First-principles data

Ti2N2O [Cc] by PBE+U (remark: doubtful) → conduction-band effective mass 1.59 mₑ
rubidium lanthanum fluoride RbLaF4 [R-3m] by PET-MAD-S 1.6+D3(BJ) (machine-learned potential) (remark: without LO-TO splitting) → maximum zone-center phonon frequency (no LO-TO splitting) 415 cm-1
ordered Nb0.5Ta0.5 [Cmmm], (100) surface, 9.8 Å thick by PBEsol → E_surf 2.67 J m⁻²
ordered GaSb0.5As0.5 [P3m1] by WC → calculated HOMO-LUMO gap 0.000 eV
Sn3Si2GeC6 [Cm] by PBE → V/N 13.7 Å³/atom
B3BiAsSb [P3m1] by PBE → calculated direct gap Eg,dir 0.556 eV
IrNiGaBi [Pmn21], (100) surface, 7.8 Å film by r²SCAN+rVV10 → electron work function 4.38 eV
full-Heusler NbFe2Al [Fm-3m], (110) surface, 8.4 Å film by MACE-MPA-0+D3(BJ) (machine-learned potential) → E_surf 2.68 J m⁻²
tungsten molybdenum chromium nitride W2MoCrN4 [Cm] by r2SCAN → magnetic moment 0.31 Bohr magnetons per atom
B1 magnesium sulphide, (001) surface, 10.4 Å thick by WC (remark: doubtful: it includes the strain energy of another functional's geometry) → E_surf 0.48 J m⁻²
ZrO2 [P42/nmc], (100) surface, 3.6 Å film by HSE06@PBE → ionisation energy 7.30 eV
HgZn3S4 [Cm], (010) surface, 3.9 Å film by PBEsol+D3(BJ) (remark: doubtful: it includes the strain energy of another functional's geometry) → E_surf 0.64 J m⁻²
ordered W0.5Mo0.5Se2 [Pmma], two-dimensional crystal, 2 layers thick by PBE+D3(BJ) → conduction-band effective mass 0.69 mₑ
NaTh3 [Pm-3m] by r2SCAN → V/N 31.9 Å³/atom
Ru-Co-Ni-Al compound RuCoNiAl [F-43m], neutral aluminum-on-nickel antisite defect, 32 atoms per supercell by PBEsol → density of electronic states g(E) within roughly 0.4 eV on either side of the Fermi level 1.128 states/eV per atom, DOS spin polarization near EF -10.82 %, net μ_spin per cell 11.99 μB, maximum site-projected spin moment 0.949 μB
tetragonal zirconium oxysulfide [P4/nmm], (100) surface, 10.7 Å thick by MACE-MPA-0 (machine-learned potential) → E_surf 0.73 J m⁻²